Simulation summary

Mg3Au2Cu (No. 65) / mBEEF / DOS within ~0.2 eV of EF 0.260 states/eV per atom
Rh2Au3 (No. 139) / PBEsol+SOC / DOS within ~0.2 eV of EF 1.268 states/eV per atom / maximum local spin moment 0.517 μ_B / largest single-atom μ_orb (magnitude) 0.030 μ_B